Simulation summary

Compound  Space group  Case  Method  Electronic density of states near the Fermi level (within about 0.2 eV) [states/eV per atom]
ScPd intermetallic  -  (110)-oriented film, about 9 Å thick, with Zr for the outermost Sc  DFT-LDA  0.857
cubic calcium magnesium nitride (Ca6Mg2N)  Fm-3m, cubic  (111) facet, 11.8 Å film  HSE06 hybrid DFT  0.743